Computed values

Task: estimate the r2SCAN+rVV10 result for In$_2$AlGaS$_2$Se$_2$ in Pm (remark: doubtful: it includes the strain energy of another functional's geometry).
Answer: ΔE$_{mix}$ vs. Pm InGaSSe and Pm InAlSSe 3.683 meV per atom